First-principles data

monoclinic Sn2MnLi4Se7 (#9)
functional: r2SCAN meta-GGA
G-modulus: 13 GPa
Young modulus: 35 GPa

rhombohedral Zr3O (#155)
functional: r2SCAN meta-GGA
avg. imaginary dielectric constant from band-to-band transitions (800–2500 nm): 34.7
average 700–1350 nm optical absorption per particle volume for a small spherical nanoparticle in water: 4.6 μm² per μm³
average 400–700 nm optical absorption per particle volume for a small spherical nanoparticle in water: 13.3 μm² per μm³

orthorhombic ZrAsS (#71)
functional: r2SCAN+rVV10
net magnetic moment μ: 0.0 μB per atom

monoclinic RhMg3La (#11)
functional: r2SCAN meta-GGA
incompressibility: 48 GPa

famatinite-type In0.25Ga0.75P
functional: DD-RSH-CAM with spin-orbit coupling
computed energy band gap: 2.3 eV

PbAl4O7 (Pmn21)
functional: r2SCAN meta-GGA
incompressibility: 49 GPa

monoclinic NbCl4 (#12), (001) surface plane
functional: r2SCAN+rVV10
VBM depth below vacuum: 6.8 eV

cubic Ba4SiP4 (#218), (211) surface plane
functional: r2SCAN meta-GGA
surface energy γ: 0.7 J/m2

orthorhombic CoYGe (#62)
functional: r2SCAN meta-GGA
incompressibility: 94 GPa

cubic Pd7Np (#225), (100) surface plane
functional: DFT (PBEsol)
surface energy γ: 1.8 J/m2

hexagonal Ho3N2Se (#194)
functional: anisotropic Eliashberg theory in PBEsol
superconducting critical temperature T_c (anisotropic Migdal–Eliashberg): 0.0 K

AlNdO3 perovskite (#167)
functional: r2SCAN meta-GGA
highest principal lattice thermal conductivity (LTC) at 300 K from an r2SCAN phonon BTE calculation: 10.13 W m-1 K-1

BiScO3 (R3c)
functional: r2SCAN+rVV10
D_calc: 7.40 g/cm³
energy relative to competing phases: 21 meV per atom
cohesive energy per atom: 5.67 eV atom⁻¹

monoclinic Sc2RaF8 (#12)
functional: r2SCAN meta-GGA
highest principal lattice thermal conductivity (LTC) at 300 K from an r2SCAN phonon BTE calculation: 2.99 W m-1 K-1

monoclinic Pd5P (#12)
functional: r2SCAN meta-GGA
G-modulus: 31 GPa
Young modulus: 86 GPa

Mg3ZnTe4 (P-43m)
functional: a photodiode's simulation (drift-diffusion, with HSE06's gap and AMSET on r2SCAN's bands)
quantum efficiency η at λ = 355 nm: 100 %